Computed values

YScZr2N4 (Imma) was studied in DFT (r2SCAN), where its modulus of rigidity equals 163 GPa, its E equals 394 GPa, its Poisson ratio equals 0.21, its mass density equals 6.20 g cm⁻³, its bulk modulus B equals 225 GPa and its universal elastic anisotropy index equals 0.03.

Within DFT (r2SCAN), intermetallic IrPtZnAl (P4mm) is found to have a free-carrier plasma energy without interband screening of 5.29 eV, a minimum unscreened plasma energy over polarizations of 4.55 eV, a position of the lowest plasmon resonance of 20.32 eV, a localised surface plasmon Q factor (−ε<sub>1</sub>/ε<sub>2</sub>) for 633 nm light of 0.25, a solar-weighted absorptance of an optically thick sample of 41 % and a daylight transmittance of a 10 nm film of 32 %.

193Ir Mössbauer spectroscopy of calcium iridium zinc germanide (CaIrZnGe<sub>2</sub>) (I-4m2) was studied in DFT (r2SCAN), where its Ir Mössbauer isomer shift with respect to iridium metal equals -0.40 mm/s.

intermetallic Y<sub>4</sub>FeGa<sub>12</sub> (Im-3m) was studied in DFT (r2SCAN), where its net magnetic moment μ equals 0.11 μB per atom.

Within DFT (r2SCAN), intermetallic Ba<sub>2</sub>PdZn<sub>4</sub>Ga<sub>3</sub> (P-4m2) is found to have a closest Pd–Zn contact distance of 2.59 Å, a closest Zn–Ga contact distance of 2.59 Å and a closest Ba–Ga contact distance of 3.45 Å.

intermetallic Zr<sub>3</sub>Rh<sub>5</sub> (Cmcm) was studied in DFT (r2SCAN), where its Zr 4d PDOS per atom integrated over occupied states equals 2.8, its occupied Zr 4d band center relative to the Fermi level equals -2.97 eV, its Rh 4d PDOS per atom integrated over occupied states equals 8.3 and its occupied Rh 4d band center relative to the Fermi level equals -2.72 eV.

Within r2SCAN+rVV10, barium tin phosphide (BaSn<sub>2</sub>P<sub>2</sub>) (R-3m) is found to have an absorptive part of the interband relative permittivity at 3 eV of 24 and an absorptive part of the interband relative permittivity at 5 eV of 7.0.

intermetallic Ba<sub>2</sub>Au<sub>4</sub>AlSn<sub>3</sub> (P-4m2) was studied in DFT (r2SCAN), where its Sn 5s PDOS per atom integrated over occupied states equals 1.6, its occupied Sn 5s band center relative to the Fermi level equals -7.38 eV, its Sn 5p PDOS per atom integrated over occupied states equals 3.2 and its occupied Sn 5p band center relative to the Fermi level equals -2.82 eV.

intermetallic Hf<sub>2</sub>VPd (P4/mmm) was studied in DFT (r2SCAN) (remark: metallic, and in good metals electrons carry most of the heat), where its B/G ratio equals 2.76, its longitudinal acoustic velocity equals 4.15 km s⁻¹, its shear wave velocity equals 2.05 km s⁻¹, its average sound speed v<sub>avg</sub> equals 2.30 km s⁻¹, its Debye temp. equals 262 K and its lower limit of lattice thermal conductivity equals 0.67 W/(m·K).

SrAuCd (Pnma) was studied in DFT (r2SCAN), where its ⟨V<sub>Bader</sub>⟩(Sr) equals 19.9 Å³, its ⟨V<sub>Bader</sub>⟩(Au) equals 32.9 Å³ and its ⟨V<sub>Bader</sub>⟩(Cd) equals 25.4 Å³.

Cu<sub>3</sub>Se<sub>2</sub>O<sub>6</sub>I<sub>2</sub> (C2/m) was studied in r2SCAN+rVV10, where its electron effective mass parallel to the layers equals 1.1 mₑ, its m<sub>e</sub>* (DOS) equals 1.5 mₑ, its N<sub>C</sub> (300 K) equals 4.6e+19 per cm³, its energy separation to the next conduction band of the same spin equals 0.03 eV, its effective mass (holes) equals 2.3 mₑ and its hole eff. mass (in-plane) equals 1.9 mₑ.

Within DFT (r2SCAN), ScPa<sub>2</sub>B<sub>6</sub>C<sub>3</sub> (P6/mmm) is found to have an ε′(633 nm) of 4.2 and an imaginary part of the dielectric constant at a wavelength of 633 nm of 17.